PBE predicts that a neutral tantalum vacancy defect (Vac_Ta) (site 1 of 3) in Al5Ta3 in P4/mmm (32-atom host supercell) has a density of states N(E) averaged over approximately EF ± 0.4 eV of 0.527 states/eV per atom.
PBEsol predicts that a neutral aluminum-on-zirconium antisite (Al_Zr) (next to 12 Al, 1 Sr and 3 Zr) in Al8CaSrZr2 in Cm (36-atom host supercell) has a density of states N(E) averaged over approximately EF ± 0.4 eV of 0.477 states/eV per atom.